Simulation summary

At the PET-OMat-S (machine-learned potential) level, Ga2Ta3 (P4/mbm) (-1% biaxial strain in the (110) plane) shows a volume of 16.5 Å³/atom.
According to PET-OMat-S+D3(BJ) (machine-learned potential), PtSnS2Se2 (Pm) (remark: without LO-TO splitting) has a highest zone-center phonon of 310 cm-1.
According to DFT (r2SCAN), MoHfCN (R3m) has a volume of 11.1 Å³/atom.
According to DFT-PBEsol, ZrPbO3 (Cmcm) (remark: doubtful) has a hole mass (harmonic mean over directions) of 0.717 m_e.